Computed values

Crystal; Symmetry; System; Functional; Remark; Result
Mg1 Nb1 O3; #221; -; PBEsol; -; D(E) averaged from about 0.2 eV below to about 0.2 eV above EF 0.286 states/eV per atom
Bi1 C2 Ga1 Ti4; #187; +0.75% uniaxial strain along [0001]; PBE; -; "D(E) averaged from about 0.2 eV below to about 0.2 eV above EF 0.485 states/eV per atom; strain energy per atom 0.552 meV atom⁻¹; uniaxial stress (tension positive) 1.457 GPa"
Co2 Ge3 Ni2 Si1; #6; -3% uniaxial strain along [010]; PBEsol; -; "D(E) averaged from about 0.2 eV below to about 0.2 eV above EF 0.395 states/eV per atom; strain energy per atom 1.845 meV atom⁻¹; uniaxial stress (tension positive) -1.700 GPa"
Ge1 Si3 Ta2; #38; -; PW91; -; D(E) averaged from about 0.2 eV below to about 0.2 eV above EF 0.280 states/eV per atom
Co1 Fe4 Ni1; #6; -; LDA; -; "D(E) averaged from about 0.2 eV below to about 0.2 eV above EF 1.013 states/eV per atom; near-EF spin polarization -30.16 %; maximum atom-resolved spin moment 2.511 μ_B"
O6 Rb1 Ru2 Sc1; #121; -; PBEsol; -; D(E) averaged from about 0.2 eV below to about 0.2 eV above EF 0.597 states/eV per atom
C3 Mo2 Nb2 Ta2; #12; -; LDA; -; D(E) averaged from about 0.2 eV below to about 0.2 eV above EF 0.372 states/eV per atom
C2 Ge2 Si3 Zr1; #156; -; PBE; -; D(E) averaged from about 0.2 eV below to about 0.2 eV above EF 0.374 states/eV per atom
Ti2NbN3; I4/mmm; -; LDA; -; D(E) averaged from about 0.2 eV below to about 0.2 eV above EF 0.413 states/eV per atom
MnP-type FeP; #62; -2% biaxial strain in the (010) plane; PBE; doubtful; "D(E) averaged from about 0.2 eV below to about 0.2 eV above EF 0.361 states/eV per atom; strain energy per atom 12.40 meV atom⁻¹"
K2 Mo1 O6 Ti1; #123; at 5 GPa; SCAN; -; D(E) averaged from about 0.2 eV below to about 0.2 eV above EF 0.091 states/eV per atom
N1 Nb1; #189; -; LDA; -; D(E) averaged from about 0.2 eV below to about 0.2 eV above EF 0.149 states/eV per atom